Within r²SCAN+rVV10, the ligand transfer F* + Sn(acac)2 → acac* + SnF(acac), which hands acac to a top Sn atom (originally bonded to 6 F) on (001) SnF₄ surface (surface area of 1.65 nm² per cell) (remark: this method missed its lab check on barriers; a higher saddle may lie on the way; the saddle covers only a later part of the step; the saddle covers only part of the step) is found to have a reverse activation barrier relative to the adsorbed products of 0.18 eV.

the reaction O3* → O2* + O* on Ru(0001) precovered with 2.9 PF3 per nm² (1.02 nm² cell) was studied in r²SCAN+rVV10//rev-vdW-DF2 (remark: the same calculation in rev-vdW-DF2 missed its lab check on clean surfaces' barriers; no saddle was found on the path), where its E_max of the proposed path vs. gas-phase reactant equals -0.10 eV.

Within r²SCAN on HSE06 geometries, Au on Si's site next to interstitial Na in diamond cubic Si [Fd-3m] (charge -1, spin 1/2, about C1 symmetry) is found to have a combined contribution of all gold atoms to the net spin magnetisation of 0.18 electrons, a combined contribution of all sodium atoms to the net spin magnetisation of 0.01 electrons and a combined contribution of all silicon atoms to the net spin magnetisation of 0.81 electrons.

A C atom (in C3H9Si; bonded to 3 H and Si, and to Ti of the surface) of reacted SiMe3F (split into C3H9Si (on Si and Ti) and F (on Ti)) on clean C54 TiSi₂(001) surface (coverage = 0.64/nm2) was studied in r²SCAN ΔSCF on r²SCAN+rVV10 geometries (remark: its lab check passed, but had no case like this; the thin slab distorts; the surface is metastable, as it has a lower form; other products may be lower), where its C 1s binding energy (referenced to the Fermi level, calibrated to one measured line) equals 284.59 eV.

the initial complex of HfH₃I with SiH₄ on the gas-phase ligand-exchange pathway to HfH₄ + SiH₃I (multiplicity: singlet) was studied in PW6B95-D3(BJ)//ωB97X-D3(BJ) (remark: not checked against measurements), where its enthalpy at 298 K with respect to the infinitely separated reactants equals -39.5 kJ mol⁻¹.

The reaction Si-O + HBr → Si-Br + H-O of one molecule with one Si-O bond in non-crystalline HfSiO₄ (attack on Si with 4 O ligands, at one bond of length 1.61 Å selected for a low TS, leaving O attached to 1 Si and 1 Hf at 109° relative to the bond) was studied in r²SCAN+rVV10 (remark: not checked against measurements; a learned potential made the glass; other bonds change too; the search is unsure in glasses with a metal; the molecule is no longer intact at the start), where its encounter complex energy relative to the infinitely separated molecule and glass equals -0.27 eV.

Within PBEsol, oxygen at the Σ5 (310)[001] symmetric tilt grain boundary in bcc tungsten (1 solute atom per 0.79 nm²) (remark: only its sign in r2SCAN was checked against measurements) is found to have a change in ideal work of separation per segregant atom, Rice-Wang thermodynamic model, segregant remaining at its as-fractured site (negative if embrittling) of -2.56 eV.

An O atom (neighbours Zn at 1.90 Å (which has 4 O), In at 2.05 Å (5 O), In at 2.13 Å (5 O), Zn at 2.46 Å (5 O)) in amorphous indium-zinc oxide (2:1 In:Zn) (quenched sample no. 8, free of defects, convolved with a 1 eV broadening function, energies calibrated on the observed peak of ZnO) was studied in LAK with a full core hole on r²SCAN geometries (remark: such values missed their lab check; a learned potential made the glass), where its O K-edge absorption onset at a cross section of 0.25 Mb equals 531.45 eV, its center of gravity of the O K-edge absorption from 528 to 548 eV equals 538.39 eV, its energy of the 1st of 3 peaks in the oxygen K-edge X-ray absorption spectrum equals 532.9 eV, its hν at the 2nd of 3 O K-edge absorption maxima equals 534.5 eV and its photon energy at the 3rd of 3 O K-edge absorption maxima equals 542.6 eV.

Within RPBE on rescaled r²SCAN geometries, S bound to the Zr vacancy in zirconium nitride [Fm-3m] (S coordinated by 1 N, vacancy formation energy included, S referenced to S₂ gas and removed Zr to elemental Zr) (remark: not checked against measurements) is found to have an E_sol (no ZPE) of 5.24 eV and a zero-point-corrected dissolution energy (zero-point term from r²SCAN) of 5.28 eV.

the aqueous cleavage of the Mo-O bond of MoO2(OH)-OMoO2OH (a cluster model of MoO3) by HF2⁻ (6 further explicit waters, etchant at 1 mol/L, an alternative to the lowest path found, a path on which the metal first binds the new group) was studied in ωB97M-V/SMD//B3LYP-D4 (remark: this method missed its lab check; the metal has fewer neighbors than in many solids, so may react far more easily than its film; the metal may hold too few waters; ωB97M-V's barriers on metals are below measured ones; forms with a further bridge, which can be much lower, were left out), where its maximum Gibbs energy rise from the reactants or any minimum to a later transition state at 25 °C equals 32.8 kJ mol⁻¹.

Within ωB97M-V/SMD//B3LYP-D4, the second intermediate in the aqueous cleavage of the B-O bond of B(OH)2-OSi(OH)3 (a cluster model of borosilicate glass) by acid hydrolysis with H3O⁺ (4 further explicit waters, etchant at 1 mol/L, associative path; at this point: adduct) is found to have a Wiberg bond order between the central B and the leaving O of 0.60, an IAO charge on the central B atom of 0.92 e and an IAO charge on the leaving O of -0.78 e.

F on O's site next to F on O's site in cubic Y2O3 [Ia-3] (charge 0, atom: Y with 4 O at 2.21 to 2.32 Å and 2 F at 2.32 to 2.56 Å, 2.2 Å from the defect) was studied in r²SCAN ΔSCF (remark: such values missed their lab check, which had only other elements), where its ΔEB(Y 3d) relative to the same site in the perfect lattice equals 0.00 eV, its Y 3d XPS chemical shift vs. the mean of all yttrium sites in the defect-free crystal equals -0.03 eV, its initial-state component of the yttrium 3d XPS chemical shift, referenced to the same crystallographic site in the defect-free host equals 0.38 eV and its final-state contribution to the Y 3d core-level shift relative to the same site in the perfect crystal equals -0.38 eV.